First-principles data

crystal	symmetry	case	theory	remark	result
KSrCO3F	P-6m2, no. 187	+1% biaxial strain parallel to (0001)	PBEsol	doubtful	reciprocal of the direction-averaged inverse hole effective mass 1.764 m_e
YScInN3	P3m1	+4.5% shear strain between [11-20] and [1-100]	r2SCAN	-	reciprocal of the direction-averaged inverse hole effective mass 0.457 m_e; strain-induced change in total energy 10.24 meV/atom; shear stress σ_s 5.570 GPa
HfSi2O6	C222, no. 21	(100) in-plane biaxial strain of -2.4%, no out-of-plane cell relaxation	WC	doubtful	reciprocal of the direction-averaged inverse hole effective mass 1.753 m_e
W3MoS6Se2	P3m1	+3% uniaxial strain along [11-20]	PBE+D3(BJ)	-	reciprocal of the direction-averaged inverse hole effective mass 0.667 m_e; strain-induced change in total energy 9.978 meV/atom; uniaxial stress (+ tensile, − compressive) 5.912 GPa
Na4Au2SbAs	Amm2	+1.5% biaxial strain in the (100) plane	GLLB-SC	-	reciprocal of the direction-averaged inverse hole effective mass 0.583 m_e
Pb4SnSeTe4	Imm2, no. 44	-	PBE	-	reciprocal of the direction-averaged inverse hole effective mass 0.109 m_e
ordered Hg0.5Zn0.5S	Cm, no. 8	+3% uniaxial deformation along [010], cell otherwise fixed	r2SCAN	-	reciprocal of the direction-averaged inverse hole effective mass 0.351 m_e; strain-induced change in total energy 5.669 meV/atom; uniaxial stress (+ tensile, − compressive) 2.691 GPa
Cd3SSeTe	P3m1, no. 156	-	r2SCAN	-	reciprocal of the direction-averaged inverse hole effective mass 0.240 m_e
Ga3LuO6	Cm, no. 8	-	r2SCAN	-	reciprocal of the direction-averaged inverse hole effective mass 1.265 m_e
MgB2ZrO6	R-3, no. 148	-	GLLB-SC	-	reciprocal of the direction-averaged inverse hole effective mass 3.372 m_e
Sc5InN6	Cmmm	-0.75% biaxial strain in the (100) plane	PBE	-	reciprocal of the direction-averaged inverse hole effective mass 0.342 m_e; strain-induced change in total energy 1.771 meV/atom; avg. in-plane stress (+ = tension) -3.060 GPa
ordered Ge0.375Si0.625	Cm, no. 8	uniaxial strain ε = -0.75% along [100]	PBEsol	-	reciprocal of the direction-averaged inverse hole effective mass 0.172 m_e; strain-induced change in total energy 0.595 meV/atom; uniaxial stress (+ tensile, − compressive) -1.215 GPa
bütschliite K2CaC2O6	-	(0001) in-plane biaxial strain of +3%, no out-of-plane cell relaxation	r2SCAN	doubtful	reciprocal of the direction-averaged inverse hole effective mass 2.566 m_e
ordered Mg0.25Zn0.75O	Pmm2, no. 25	-1.5% biaxial strain parallel to (001)	SCAN	doubtful	reciprocal of the direction-averaged inverse hole effective mass 0.707 m_e
MgSn3O4	Pmm2	-	r²SCAN+D3(BJ)	-	reciprocal of the direction-averaged inverse hole effective mass 0.588 m_e
ordered LiTa0.5Nb0.5O3	R3, no. 146	-1% biaxial strain parallel to (0001)	PBE	-	reciprocal of the direction-averaged inverse hole effective mass 1.862 m_e; strain-induced change in total energy 1.768 meV/atom; avg. in-plane stress (+ = tension) -2.284 GPa
WMoS4	P-6m2	+3% biaxial strain in the (0001) plane, other dimensions held	PBE+D3(BJ)	-	reciprocal of the direction-averaged inverse hole effective mass 0.603 m_e; strain-induced change in total energy 26.54 meV/atom; avg. in-plane stress (+ = tension) 7.910 GPa
Ga5Al3Se8	P3m1	-	PBE+D3	-	reciprocal of the direction-averaged inverse hole effective mass 0.299 m_e
AlB3N4	Imm2, no. 44	-	r2SCAN	doubtful	reciprocal of the direction-averaged inverse hole effective mass 1.136 m_e
TiGeN2O	Cc, no. 9	+0.75% shear, axes [001] and [100]	PBE	-	reciprocal of the direction-averaged inverse hole effective mass 1.984 m_e; strain-induced change in total energy 0.065 meV/atom; shear stress σ_s 0.184 GPa
ordered Ba0.5Sr0.5TiO3	Cm, no. 8	-0.8% biaxial strain parallel to (010)	PBEsol	-	reciprocal of the direction-averaged inverse hole effective mass 1.152 m_e; strain-induced change in total energy 1.669 meV/atom; avg. in-plane stress (+ = tension) -2.492 GPa
Ga3PAs2	Imm2, no. 44	-	PBEsol	-	reciprocal of the direction-averaged inverse hole effective mass 0.131 m_e
K4CdP2	R-3m, no. 166	uniaxial strain ε = -1.6% along [11-20]	MS2	doubtful	reciprocal of the direction-averaged inverse hole effective mass 2.433 m_e
ordered Zr0.5Ti0.5NCl	Pmm2, no. 25	-	r²SCAN+rVV10	doubtful	reciprocal of the direction-averaged inverse hole effective mass 0.529 m_e